Computed values

(0001)-oriented wurtzite Al0.86Sc0.14N between shorted (111)-oriented aluminum electrodes (8 cation planes thick, ordered alloy with zigzag chains of the rarer cation, fcc Al strained to fit the film, abrupt single-domain model, at the interface that the polarization points toward) was studied in r²SCAN+rVV10 (remark: not checked against measurements; an electrode reconstructed), where its areal density of Al(film)–Al(electrode) contacts equals 8.2 per nm², its shortest Al(film)–Al(electrode) distance equals 2.73 angstrom, its average Al(film)–Al(electrode) contact distance equals 2.79 angstrom, its Sc(film)–Al(electrode) contacts per unit interface area equals 4.9 per nm², its min. contact length (film Sc to electrode Al) equals 2.97 angstrom and its average Sc(film)–Al(electrode) contact distance equals 3.04 angstrom.